bilayer α-In2Se3-type In2S3 with both fourfold sides at the interface, sliding from AcBbA BcCaB to AcBbA CaAbC stacking (with -2% biaxial strain applied, stacking notation starts at the bottom, capitals mark anions) was studied in r²SCAN+rVV10 (remark: not checked against measurements), where its absolute electrostatic potential step across an isolated α-In2Se3-type In2S3 layer on this lattice equals 1.672 V, its single-layer 2D elastic constant C11 equals 96.1 N/m and its single-layer 2D elastic constant C12 equals 42.0 N/m.